Computed values

With DFT-HSE06, we obtain for ordered Y$_3$Sn$_{0.5}$Si$_{0.5}$C (space group Fm$\bar{3}$m, #225) a lowest optical phonon frequency at Γ (imaginary shown as negative) of 46.80 cm⁻¹.